First-principles data

crystal, system, theory, remark, result
"bare, unpassivated (100) TiN", "C atom (bonded to F and 2 C; one of 2 alike) of intact adsorbed hexafluorobutadiene, surface coverage 0.86 nm⁻²", RPBE ΔSCF on r²SCAN+rVV10 geometries, "its lab check passed, but had no case like this; partly dissociated, with a bond stretched by over 18%; at best metastable, as a reacted form is lower", C 1s core-level binding energy relative to EF (calibrated against one experimental peak) 286.36 eV
clean Ir(111), "C atom (bonded to O and 2 C, and to Ir of the surface; C-O 1.39 Å, C-C 1.49 to 1.53 Å, C-surface Ir 2.15 Å) of intact adsorbed hexafluoroacetylacetone (enol), surface coverage 0.98 nm⁻²", r²SCAN ΔSCF on r²SCAN+rVV10 geometries, "its lab check passed, but had no case like this", C 1s core-level binding energy relative to EF (calibrated against one experimental peak) 285.35 eV
bare W(110), "C atom (bonded to H and 2 N, and to W of the surface) of intact adsorbed imidazole, coverage 0.88 per nm²", PBEsol ΔSCF on r²SCAN+rVV10 geometries, "its lab check passed, but had no case like this", C 1s core-level binding energy relative to EF (calibrated against one experimental peak) 285.38 eV
"bare Si(100), with buckled dimers (p(2×2))", "C atom (in C2H6N; bonded to 3 H and N; one of 2 alike) of reacted Ta(NMe2)5 (split into C6H18N3Ta (on Si) and 2 × C2H6N (on Si)), coverage 0.85 per nm²", HSE06 ΔSCF on r²SCAN+rVV10 geometries, "its lab check passed, but had no case like this; other products may be lower", "C 1s core-level binding energy (CLBE, from the surface's pre-adsorption vacuum level, aligned to one measured peak) 290.41 eV"
gaseous bis(cyclopentadienyl)ruthenium (RuCp2), "C atom (bonded to H, 2 C and Ru; one of 10 alike), isolated gas-phase molecule", HSE06 ΔSCF on r²SCAN+rVV10 geometries, "its lab check passed, but lacked some of these elements", vacuum-referenced C 1s core-level binding energy calibrated against one experimental peak 290.17 eV; ΔBE(C 1s) vs. gas-phase CH4 (reference C bonded to 4 H) -0.67 eV
gaseous diethyltellurium (TeEt2), "C atom (bonded to 2 H, C and Te; one of 2 alike), isolated gas-phase molecule", r²SCAN ΔSCF on r²SCAN+rVV10 geometries, "its lab check passed, but lacked some of these elements", "vacuum-referenced C 1s core-level binding energy calibrated against one experimental peak 290.51 eV; ΔBE(C 1s) vs. gas-phase CH4 (reference C bonded to 4 H) -0.33 eV; C 1s XPS shift due to initial-state effects, relative to C with 4 bonded H neighbors in CH4 vapor 1.18 eV; screening contribution to the C 1s binding energy shift with respect to C bound to 4 H atoms in gaseous CH4 -1.51 eV"
bare amorphous InGaZnO4, "C atom (bonded to 3 H and N; one of 6 alike) of intact adsorbed SiH(NMe2)3, coverage 0.86 per nm²", HSE06 ΔSCF on r²SCAN+rVV10 geometries, "its lab check passed, but had no case like this; one small patch, and a learned potential made the glass; at best metastable, as a reacted form is lower; a bond of the surface opens", "C 1s core-level binding energy (CLBE, from the surface's pre-adsorption vacuum level, aligned to one measured peak) 291.48 eV"
"bare, unpassivated (110) RuAl", "C atom (bonded to O and W; one of 3 alike) of intact adsorbed W(CO)6, surface coverage 1.00 nm⁻²", r²SCAN ΔSCF on r²SCAN+rVV10 geometries, "its lab check passed, but had no case like this; at best metastable, as a reacted form is lower", C 1s core-level binding energy relative to EF (calibrated against one experimental peak) 285.89 eV
clean Cu(111), "C atom (in C5H5Mg; bonded to H, 2 C and Mg; one of 5 alike) of reacted MgCp2 (split into C5H5Mg (on Cu) and C5H5 (on Cu)), surface coverage 1.14 nm⁻²", r²SCAN ΔSCF on r²SCAN+rVV10 geometries, "its lab check passed, but had no case like this; other products may be lower; a charge-transfer final state, so the main line may lie higher", C 1s core-level binding energy relative to EF (calibrated against one experimental peak) 284.55 eV
CH3-functionalized a-SiO2 with 4.1 Si-CH3 sites per nm², "C atom (in C6H10; bonded to 2 H and 2 C; one of 2 alike) of reacted 3-hexyne (turned into C7H13 (with CH3 from the slab, on Si)), surface coverage 0.69 nm⁻²", PBEsol ΔSCF on r²SCAN+rVV10 geometries, "its lab check passed, but had no case like this; one small patch, and a learned potential made the glass; other products may be lower", "C 1s core-level binding energy (CLBE, from the surface's pre-adsorption vacuum level, aligned to one measured peak) 289.41 eV"
O(2×2)/Ru(0001) surface with hcp-site O at 1/4 ML coverage, "C atom (in CH3O3S; bonded to 3 H and S) of reacted MeSO3H (split into CH3O3S (on Ru) and H (on O)), surface coverage 0.99 nm⁻²", r²SCAN ΔSCF on r²SCAN+rVV10 geometries, "its lab check passed, but had no case like this; other products may be lower; the hole is probably overscreened in this small cell", C 1s core-level binding energy relative to EF (calibrated against one experimental peak) 286.45 eV
"hydroxylated monoclinic HfO2(-111) surface (2.3 terminal OH/nm², 2.3 bridging OH/nm²)", "C atom (in C3H9Si; bonded to 3 H and Si; one of 3 alike) of reacted SiMe3Cl (split into C3H9Si (on O) and Cl (on Hf)), surface coverage 0.76 nm⁻²", r²SCAN ΔSCF on r²SCAN+rVV10 geometries, "its lab check passed, but had no case like this; other products may be lower", "C 1s core-level binding energy (CLBE, from the surface's pre-adsorption vacuum level, aligned to one measured peak) 289.29 eV"
amorphous Al2O3 with a surface OH density of 7.2 nm⁻², "C atom (bonded to 2 H, N and C) of intact adsorbed BuNH2, surface coverage 0.90 nm⁻²", HSE06 ΔSCF on r²SCAN+rVV10 geometries, "one small patch, and a learned potential made the glass; the surface is metastable, as it has a lower form", "C 1s core-level binding energy (CLBE, from the surface's pre-adsorption vacuum level, aligned to one measured peak) 291.77 eV"
gaseous ethylmethylamine (HNEtMe), "C atom (bonded to 3 H and N), isolated gas-phase molecule", HSE06 ΔSCF on r²SCAN+rVV10 geometries, -, vacuum-referenced C 1s core-level binding energy calibrated against one experimental peak 291.33 eV; ΔBE(C 1s) vs. gas-phase CH4 (reference C bonded to 4 H) 0.49 eV
hydroxylated monoclinic ZrO2 (-111) facet with 4.5 μ-OH groups per nm², "C atom (in C2F3O2; bonded to 3 F and C) of the adsorbed product of the step OH* + CF3COOH → O2CCF3* + H2O, surface coverage 0.75 nm⁻²", r²SCAN ΔSCF on r²SCAN+rVV10 geometries, "its lab check passed, but had no case like this; the product may have lower forms", "C 1s core-level binding energy (CLBE, from the surface's pre-adsorption vacuum level, aligned to one measured peak) 297.31 eV"
β-Si3N4(10-10) with 4.5 NH2 and 4.5 NH per nm², "C atom (in C3H9Si; bonded to 3 H and Si; one of 3 alike) of the adsorbed product of the step N-H* + SiMe3(NMe2) → N-SiMe3* + HNMe2, coverage 0.76 per nm²", PBEsol ΔSCF on r²SCAN+rVV10 geometries, "its lab check passed, but had no case like this; the product may have lower forms", "C 1s core-level binding energy (CLBE, from the surface's pre-adsorption vacuum level, aligned to one measured peak) 288.65 eV"
gaseous aniline, "C atom (bonded to H and 2 C; C-C 1.39 to 1.40 Å; one of 2 alike), isolated gas-phase molecule", HSE06 ΔSCF on r²SCAN+rVV10 geometries, -, vacuum-referenced C 1s core-level binding energy calibrated against one experimental peak 289.91 eV; ΔBE(C 1s) vs. gas-phase CH4 (reference C bonded to 4 H) -0.93 eV
clean Mo(110), "C atom (in C11H13Hf; bonded to H, 2 C and Hf; one of 9 alike) of reacted HfCp2Me2 (split into C11H13Hf (on Mo) and CH3 (on Mo)), surface coverage 0.89 nm⁻²", PBEsol ΔSCF on r²SCAN+rVV10 geometries, "its lab check passed, but had no case like this; other products may be lower", C 1s core-level binding energy relative to EF (calibrated against one experimental peak) 284.78 eV
bare AlN(10-10), "C atom (bonded to 2 C and O) of intact adsorbed acetylacetone (enol), coverage 1.08 per nm²", HSE06 ΔSCF on r²SCAN+rVV10 geometries, "its lab check passed, but had no case like this; at best metastable, as a reacted form is lower", "C 1s core-level binding energy (CLBE, from the surface's pre-adsorption vacuum level, aligned to one measured peak) 291.07 eV"
clean C54 TiSi2(001) surface, "C atom (in C2H6NSn; bonded to 3 H and N) of reacted Sn(NMe2)4 (split into C2H6NSn (on Si and Ti), 2 × C2H6N (on Ti) and C2H6N (on Si)), surface coverage 0.64 nm⁻²", PBEsol ΔSCF on r²SCAN+rVV10 geometries, "its lab check passed, but had no case like this; the thin slab distorts; the surface is metastable, as it has a lower form; other products may be lower; the hole is probably overscreened in this small cell; a charge-transfer final state, so the main line may lie higher", C 1s core-level binding energy relative to EF (calibrated against one experimental peak) 285.98 eV
bare Rh(111), "C atom (in CH3In; bonded to 3 H and In) of reacted InMe3 (split into CH3In (on Rh) and 2 × CH3 (on Rh)), coverage 1.01 per nm²", RPBE ΔSCF on r²SCAN+rVV10 geometries, "its lab check passed, but had no case like this; other products may be lower; a charge-transfer final state, so the main line may lie higher", C 1s core-level binding energy relative to EF (calibrated against one experimental peak) 283.78 eV
bare NiAl(110), "C atom (bonded to 3 H and C; one of 2 alike) of intact adsorbed HNEt2, coverage 1.08 per nm²", RPBE ΔSCF on r²SCAN+rVV10 geometries, "its lab check passed, but had no case like this; the hole is probably overscreened in this small cell", C 1s core-level binding energy relative to EF (calibrated against one experimental peak) 285.26 eV
"bare NiSi(010), in the setting Pnma, whose b is the shortest axis", "C atom (in C10H10Ru; bonded to 2 C and Ru, and to Si of the surface) of reacted RuCp2 (rearranged), coverage 0.89 per nm²", RPBE ΔSCF on r²SCAN+rVV10 geometries, "its lab check passed, but had no case like this; the thin slab distorts; the surface is metastable, as it has a lower form; other products may be lower", C 1s core-level binding energy relative to EF (calibrated against one experimental peak) 284.51 eV
gaseous propene, "C atom (bonded to 2 H and C), isolated gas-phase molecule", PBEsol ΔSCF on r²SCAN+rVV10 geometries, -, vacuum-referenced C 1s core-level binding energy calibrated against one experimental peak 290.29 eV; ΔBE(C 1s) vs. gas-phase CH4 (reference C bonded to 4 H) -0.55 eV
hydroxylated wurtzite ZnO(0001) with a bridging OH density of 5.6 × 10¹⁴ cm⁻², "C atom (in C2H6Al; bonded to 3 H and Al; C-Al 2.00 Å) of reacted AlMe2Cl (split into C2H6Al (on O) and Cl (on Zn)), surface coverage 0.92 nm⁻²", r²SCAN ΔSCF on r²SCAN+rVV10 geometries, "its lab check passed, but had no case like this; the slab has an unscreened polarization field; the slab's own field lowers the top's lines by roughly 0.2 eV against the substrate's; other products may be lower", "C 1s core-level binding energy (CLBE, from the surface's pre-adsorption vacuum level, aligned to one measured peak) 286.61 eV"
gaseous toluene, "C atom (bonded to H and 2 C; the 3rd highest in binding energy of 3 such; one of 2 alike), isolated molecule", PBEsol ΔSCF on r²SCAN+rVV10 geometries, -, vacuum-referenced C 1s core-level binding energy calibrated against one experimental peak 290.12 eV; ΔBE(C 1s) vs. gas-phase CH4 (reference C bonded to 4 H) -0.72 eV
gaseous tetraisopropoxotitanium (Ti(OiPr)4), "C atom (bonded to 3 H and C; one of 8 alike), isolated gas-phase molecule", r²SCAN ΔSCF on r²SCAN+rVV10 geometries, -, "vacuum-referenced C 1s core-level binding energy calibrated against one experimental peak 290.14 eV; ΔBE(C 1s) vs. gas-phase CH4 (reference C bonded to 4 H) -0.70 eV; C 1s XPS shift due to initial-state effects, relative to C with 4 bonded H neighbors in CH4 vapor 0.18 eV; screening contribution to the C 1s binding energy shift with respect to C bound to 4 H atoms in gaseous CH4 -0.88 eV"